With PBEsol ΔSCF on r2SCAN+rVV10 geometries, we obtain for a C atom (bonded to 2 C and N) of intact adsorbed aniline on fluorinated wurtzite ZnO(10-10), with 11.9 F per nm² (coverage 0.75 per nm²) (remark: its lab check passed, but had no case like this; the surface is metastable, as it has a lower form; a bond of the surface opens) a C 1s binding energy (referenced to the vacuum level of the adsorbate-free surface, calibrated to one measured line) of 292.15 eV.
With PBEsol ΔSCF on r2SCAN+rVV10 geometries, we obtain for a C atom (bonded to 3 H and C; 3.3 Å above the adsorbate-free surface's top heavy atom; one of 5 alike) of intact adsorbed SiH2(NHtBu)2 on clean (0001) surface of β-Si₃N₄ (adsorption density 0.67 nm⁻²) (remark: its lab check passed, but had no case like this; the surface is metastable, as it has a lower form; partly dissociated, with a bond stretched by over 18%; at best metastable, as a reacted form is lower) a C 1s binding energy (referenced to the vacuum level of the adsorbate-free surface, calibrated to one measured line) of 290.54 eV.
With PBEsol ΔSCF on r2SCAN+rVV10 geometries, we obtain for a surface C atom (bonded to 3 Si, and to O of the adsorbate; level with the adsorbate-free surface's top heavy atom) beside reacted O2 (turned into HO2 (with H from the slab, on C)) on 4H-SiC(000-1), with one H on each top C atom (coverage 1.02 per nm²) (remark: other products may be lower) a C 1s binding energy (referenced to the vacuum level of the adsorbate-free surface, calibrated to one measured line) of 287.93 eV and a binding energy offset of the carbon 1s photoemission peak from the substrate's own peak of 1.79 eV.
Calculations on a C atom (bonded to 3 H and N; one of 8 alike) of intact adsorbed Hf(NMe2)4 on (1̄11)-oriented monoclinic ZrO₂ after surface hydroxylation (4.5 × 10¹⁴ OH/cm² in bridging sites) (adsorption density 0.75 nm⁻²) with PBEsol ΔSCF on r2SCAN+rVV10 geometries (remark: its lab check passed, but had no case like this; a bond of the surface opens) yield a C 1s binding energy (referenced to the vacuum level of the adsorbate-free surface, calibrated to one measured line) of 289.82 eV.
Calculations on a C atom (bonded to H and 2 C; one of 2 alike) of intact adsorbed ScCp3 on uncovered (111) face of copper (adsorption density 1.14 nm⁻²) with r2SCAN ΔSCF on r2SCAN+rVV10 geometries (remark: its lab check passed, but had no case like this; partly dissociated, with a bond stretched by over 18%) yield a C 1s core-level binding energy relative to E_F (calibrated against one experimental peak) of 284.22 eV.
With r2SCAN ΔSCF on r2SCAN+rVV10 geometries, we obtain for a C atom (in CH3Cl2Si; bonded to 3 H and Si) of reacted SiMeCl3 (split into CH3Cl2Si (on O) and Cl (on Hf)) on HfO₂ (amorphous, 6.7 surface OH per nm²) (adsorption density 0.84 nm⁻²) (remark: its lab check passed, but had no case like this; one small patch, and a learned potential made the glass; other products may be lower) a C 1s binding energy (referenced to the vacuum level of the adsorbate-free surface, calibrated to one measured line) of 289.02 eV.
With PBEsol ΔSCF on r2SCAN+rVV10 geometries, we obtain for a C atom (in C2H5S; bonded to 2 H, C and S) of reacted EtSH (split into C2H5S (on Al) and H (on O)) on bare (11̄02) surface of α-Al₂O₃ (adsorption density 0.82 nm⁻²) (remark: its lab check passed, but had no case like this; other products may be lower) a C 1s binding energy (referenced to the vacuum level of the adsorbate-free surface, calibrated to one measured line) of 290.32 eV.
With HSE06 ΔSCF on r2SCAN+rVV10 geometries, we obtain for a C atom (in C8H20N2OTa; bonded to 2 H, N and C; C-N 1.46 Å, C-C 1.52 Å) of the adsorbed product of the step O-Ta(NtBu)(NEt2)2* + H2O → O-Ta(NtBu)(NEt2)(OH)* + HNEt2 (earlier: Ta(NtBu)(NEt2)3 binds at O-H and loses NEt2 as HNEt2) on Ta₂O₅ (amorphous, 4.7 surface OH per nm²) (adsorption density 0.79 nm⁻²) (remark: its lab check passed, but had no case like this; one small patch, and a learned potential made the glass; the surface is metastable, as it has a lower form; the product may have lower forms) a C 1s binding energy (referenced to the vacuum level of the adsorbate-free surface, calibrated to one measured line) of 290.14 eV.
With r2SCAN ΔSCF on r2SCAN+rVV10 geometries, we obtain for a C atom (bonded to 3 H and N; C-N 1.47 Å; one of 3 alike) of intact adsorbed HfCp(NMe2)3 on Si(100)-(2×1), with one F on each dimer atom (coverage 0.85 per nm²) (remark: its lab check passed, but had no case like this; partly dissociated, with a bond stretched by over 18%; at best metastable, as a reacted form is lower) a C 1s binding energy (referenced to the vacuum level of the adsorbate-free surface, calibrated to one measured line) of 291.31 eV.
Calculations on a C atom (in C5H5F3O2; bonded to H and 2 C) of reacted trifluoroacetylacetone (enol) (turned into C6H8F3O2 (with CH3 from the slab, on Si)) on α-cristobalite SiO₂(101) slab terminated by 2.4 Me3SiO and 2.4 OH groups per nm² of surface (adsorption density 0.61 nm⁻²) with r2SCAN ΔSCF on r2SCAN+rVV10 geometries (remark: its lab check passed, but had no case like this; one of several forms of this termination; other products may be lower) yield a C 1s binding energy (referenced to the vacuum level of the adsorbate-free surface, calibrated to one measured line) of 288.98 eV.
Calculations on a C atom (bonded to 3 H and Ga; C-Ga 1.98 Å) of intact adsorbed GaMe3 on AlN (101̄0) face with all top aluminum sites singly occupied by NH₂ and all top nitrogen sites singly occupied by hydrogen (adsorption density 1.08 nm⁻²) with r2SCAN ΔSCF on r2SCAN+rVV10 geometries (remark: its lab check passed, but had no case like this) yield a C 1s binding energy (referenced to the vacuum level of the adsorbate-free surface, calibrated to one measured line) of 287.38 eV.
Calculations on a C atom (bonded to 3 H and N; one of 2 alike) of intact adsorbed SiMe3(NMe2) on TiO₂(101) (anatase, clean surface) (adsorption density 0.86 nm⁻²) with PBEsol ΔSCF on r2SCAN+rVV10 geometries (remark: its lab check passed, but had no case like this) yield a C 1s binding energy (referenced to the vacuum level of the adsorbate-free surface, calibrated to one measured line) of 290.50 eV.
With PBEsol ΔSCF on r2SCAN+rVV10 geometries, we obtain for a C atom (in C2H5Zn; bonded to 3 H and C) of the adsorbed product of the step ZnEt2 → ZnEt* + Et* on bare (110) face of InP (adsorption density 0.68 nm⁻²) (remark: its lab check passed, but had no case like this; the product may have lower forms) a C 1s binding energy (referenced to the vacuum level of the adsorbate-free surface, calibrated to one measured line) of 289.62 eV.
With r2SCAN ΔSCF on r2SCAN+rVV10 geometries, we obtain for a C atom (bonded to 3 H and In; C-In 2.24 Å; one of 2 alike) of intact adsorbed InMe3 on bare GaN(10-10) (coverage 1.01 per nm²) (remark: its lab check passed, but had no case like this; at best metastable, as a reacted form is lower) a C 1s binding energy (referenced to the vacuum level of the adsorbate-free surface, calibrated to one measured line) of 288.16 eV.
With PBEsol ΔSCF on r2SCAN+rVV10 geometries, we obtain for a C atom (in C6H16NSi; bonded to 3 H and C; one of 4 alike) of reacted SiH3(NiPr2) (split into C6H16NSi (on Ga and O) and H (on Ga)) on bare β-Ga2O3(010) (coverage 0.73 per nm²) (remark: its lab check passed, but had no case like this; the surface is metastable, as it has a lower form; other products may be lower) a C 1s binding energy (referenced to the vacuum level of the adsorbate-free surface, calibrated to one measured line) of 290.78 eV.
Calculations on a C atom (in C11H19O2; bonded to 3 H and C; one of 6 alike) of reacted 2,2,6,6-tetramethyl-3,5-heptanedione (enol) (split into C11H19O2 (on Mo) and H (on O)) on half-monolayer (2×1) phase of O in triply coordinated sites on Mo(110) (adsorption density 0.55 nm⁻²) with PBEsol ΔSCF on r2SCAN+rVV10 geometries (remark: its lab check passed, but had no case like this; other products may be lower) yield a C 1s core-level binding energy relative to E_F (calibrated against one experimental peak) of 284.82 eV.
With r2SCAN ΔSCF on r2SCAN+rVV10 geometries, we obtain for a C atom (in C6H18N3Sn; bonded to 3 H and N; one of 6 alike) of reacted Sn(NMe2)4 (split into C6H18N3Sn (on Ge and Si) and C2H6N (on Si)) on uncovered (100) face of Si₀.₅Ge₀.₅, reconstructed into asymmetric dimers with primitive (2×2) periodicity (adsorption density 0.82 nm⁻²) (remark: its lab check passed, but had no case like this; one random arrangement of the alloy; other products may be lower) a C 1s binding energy (referenced to the vacuum level of the adsorbate-free surface, calibrated to one measured line) of 290.46 eV.
With r2SCAN ΔSCF on r2SCAN+rVV10 geometries, we obtain for a C atom (in C6H17HfN2O; bonded to 3 H and N; C-N 1.45 Å) of the adsorbed product of the step O-Hf(NEtMe)3* + H2O → O-Hf(NEtMe)2(OH)* + HNEtMe (earlier: Hf(NEtMe)4 binds at O-H and loses NEtMe as HNEtMe) on InGaZnO₄ (amorphous, 6.9 surface OH per nm²) (adsorption density 0.86 nm⁻²) (remark: its lab check passed, but had no case like this; one small patch, and a learned potential made the glass; the surface is metastable, as it has a lower form; the product may have lower forms) a C 1s binding energy (referenced to the vacuum level of the adsorbate-free surface, calibrated to one measured line) of 289.79 eV.